Simulation summary

Tl$_{2}$BiCu$_{3}$Se$_{4}$ (P$\bar{1}$), element: Cu, temperature: 600, vacancies: 0 by PET-MAD corrected by r²SCAN+rVV10, by classical dynamics => log₁₀ D*_Cu (600 K, perfect crystal, value or upper limit) -5.05 log₁₀ of cm²/s, log10 partial ionic conductivity of copper at 600 K with no defects introduced (DFT-corrected force-field MD, value or upper bound) -0.14 S/cm, activation energy for Cu diffusion in the perfect crystal from MD with a DFT-corrected potential 0.12 eV
TlCuZrSe$_{3}$ (Cmcm) by PET-MAD corrected by r²SCAN, by classical dynamics (remark: an upper limit) => log₁₀ D*_Cu (600 K, perfect crystal, value or upper limit) -8.26 log₁₀ of cm²/s, log10 partial ionic conductivity of copper at 600 K with no defects introduced (DFT-corrected force-field MD, value or upper bound) -3.95 S/cm